Formula & System & Theory & Remark & net areal density of Ir atoms added per cycle at 200 °C [atoms/nm²] \\
\hline
thermal ALD of Ir on Ir(211) from Ir(MeCp)(chd), then H2O & doses: 10 Pa for 2 s then 100 Pa for 10 s, with 5 s purges, chd: 1,3-cyclohexadiene & a mean-field microkinetic model on optB88-vdW//rev-vdW-DF2 (worse than guessing on published processes) & this model missed its lab check; every site acts as a step edge in the model; the precursor already loosens a ligand as it lands; the model has no sink for the precursor's carbon, so any that stays limits growth; unlimited, CVD-like growth from an endless supply of gas, with solid C favoured & 1.7 \\